Computed values

a (001)-oriented LaB$_{2}$C$_{2}$ surface (space group P4/mbm, tetragonal) was studied in r²SCAN, where its specific surface energy equals 1.50 J/m2. Within r²SCAN, Mo$_{2}$SmTlO$_{8}$ (space group P4/nnc, tetragonal) is found to have a density of 6.03 g/cc and an energy above the convex hull of competing phases of -22 meV atom⁻¹. Nb$_{4}$InTe$_{4}$Se$_{4}$ (space group R3m, rhombohedral) was studied in r2SCAN+rVV10, where its average volume per atom equals 26.5 Å3/atom. Within optB86b-vdW, AlLi$_{5}$Te$_{4}$ (space group Pmmn, orthorhombic) is found to have a density of 3.56 g/cc and an energy above the convex hull of competing phases of 27 meV atom⁻¹. Within r²SCAN, the (110) surface of Heusler Ni2TiGa (space group Fm-3m) (no spin) is found to have a specific surface energy of 1.86 J/m2. Within r²SCAN, Sc$_{2}$PtS$_{4}$ (space group P$\bar{1}$, triclinic) is found to have a net spin moment of 0.00 μ_B/atom. Within r²SCAN, BeBaO$_{2}$ (space group Cmce, orthorhombic) is found to have an E$_{form}$ of -2.92 eV/atom. Within r²SCAN, LiCu3AlSbO6 (space group P-6c2) is found to have an average volume per atom of 11.0 Å3/atom. Within r²SCAN, W$_{8}$LiSi$_{16}$N$_{32}$ (space group Cm, monoclinic) is found to have a net spin moment of 0.00 μ_B/atom. zinc silicate (Zn$_{2}$SiO$_{4}$) (space group I$\bar{4}$2d, tetragonal) was studied in r2SCAN+rVV10, where its electron band mass equals 0.36 m0. Within r2SCAN+rVV10, ZnFr$_{2}$O$_{2}$ (space group I4/mmm, tetragonal) is found to have a net spin moment of 0.00 μ_B/atom. Ir$_{5}$Co$_{3}$ (space group Amm2, orthorhombic) was studied in r²SCAN, where its density equals 17.91 g/cc, its energy of cohesion equals 6.18 eV/atom and its N(E$_{F}$) equals 0.909 per eV per atom. bismuth dioxide (BiO$_{2}$) (space group C2/c, monoclinic) was studied in r²SCAN, where its density equals 9.33 g/cc and its energy of cohesion equals 3.75 eV/atom. Within r²SCAN, double perovskite MoMgBa$_{2}$O$_{6}$ is found to have a density of 6.15 g/cc, an energy above the convex hull of competing phases of -38 meV atom⁻¹ and an energy of cohesion of 5.73 eV/atom. copper aluminum ditelluride (CuAlTe$_{2}$) (space group I$\bar{4}$2d, tetragonal) was studied in r²SCAN, where its shear modulus G equals 27 GPa and its Young's modulus equals 70 GPa. a (111)-oriented TaTi$_{2}$O$_{2}$N surface (space group Amm2, orthorhombic) was studied in GGA-PBEsol, where its specific surface energy equals 2.12 J/m2. Within HSE06, CaHfB$_{2}$O$_{6}$ (space group R$\bar{3}$, rhombohedral) is found to have a theoretical energy gap of 6.97 eV. Within r²SCAN, the (311) surface plane of silver molybdate (Ag$_{2}$MoO$_{4}$) (space group Fd$\bar{3}$m, cubic) is found to have a specific surface energy of 0.50 J/m2. Within LDA, Be$_{3}$Pd$_{2}$Rh$_{2}$ (space group I4mm, tetragonal) is found to have a density of 9.71 g/cc and a N(E$_{F}$) of 0.43 per eV per atom. Within DD-r2SCANH with spin-orbit coupling, Zn$_{3}$Te$_{2}$Se (space group Cc, monoclinic) is found to have a lowest direct band-to-band transition energy minus band gap in DD-r2SCANH of 0.00 eV. Within r²SCAN, Ni$_{9}$Co (space group Cmcm, orthorhombic) is found to have a compression modulus of 217 GPa. Zr7RhInAl (space group P4/mmm, tetragonal) was studied in GGA-PBEsol, where its E$_{form}$ equals -0.38 eV/atom. Within r2SCAN+rVV10, Mg8Hg7TcTe16 (space group R3m) is found to have a shear modulus G of 12 GPa and a Young's modulus of 34 GPa. a (112)-oriented NiCaAs surface (space group I4$_{1}$md, tetragonal) was studied in RPBE, where its E$_{ads}$(H) from RPBE equals -0.48 eV.